Simulation summary

A C atom (in C10H24MoN3; bonded to 3 H and C; one of 6 alike) of the adsorbed product of the step O-H* + Mo(NtBu)2(NMe2)2 → O-Mo(NtBu)2(NMe2)* + HNMe2 on α-cristobalite SiO2(101) with 4.9 single silanols per nm² (coverage 0.61 per nm²) was studied in r2SCAN on r2SCAN+rVV10 geometries (remark: the product may have lower forms), where its Bader charge of C (ground state) equals 0.02 e, its Bader charge of C (with the core hole, counting its charge) equals -1.12 e, its adsorbate's gain of Bader electrons with the core hole (which overstates the charge transfer) equals 0.07 and its range of the initial-state C 1s shifts over the like atoms (highest less lowest) equals 0.34 eV.

A C atom (bonded to H, 2 C and Hf; one of 5 alike) of intact adsorbed HfCp(NMe2)3 on Ru(0001), with a quarter layer of O in hcp hollows (2×2) (coverage 0.99 per nm²) was studied in r2SCAN on r2SCAN+rVV10 geometries, where its Bader charge of C (ground state) equals -0.13 e, its Bader charge of C (with the core hole, counting its charge) equals -1.30 e, its adsorbate's gain of Bader electrons with the core hole (which overstates the charge transfer) equals 0.58 and its range of the initial-state C 1s shifts over the like atoms (highest less lowest) equals 0.12 eV.

A C atom (in C5H7O2; bonded to O and 2 C; one of 2 alike) of reacted acetylacetone (enol) (split into C5H7O2 (on Hf) and H (on O)) on clean (1̄11) face of HfO₂ in the monoclinic phase (surface coverage 0.76 nm⁻²) was studied in r2SCAN on r2SCAN+rVV10 geometries (remark: other products may be lower), where its Bader charge of C (ground state) equals 0.75 e and its range of the initial-state C 1s shifts over the like atoms (highest less lowest) equals 0.09 eV.

A C atom (bonded to H and 2 C, and to 2 Mo of the surface) of intact adsorbed (benzene)(1,3-cyclohexadiene)ruthenium on O(2×1)/Mo(110) with threefold-hollow adsorption at θ_O = 0.5 (surface coverage 0.89 nm⁻²) was studied in r2SCAN on r2SCAN+rVV10 geometries (remark: partly dissociated, with a bond stretched by over 18%; at best metastable, as a reacted form is lower), where its Bader charge of C (ground state) equals -0.30 e, its Bader charge of C (with the core hole, counting its charge) equals -1.26 e and its adsorbate's gain of Bader electrons with the core hole (which overstates the charge transfer) equals 0.80.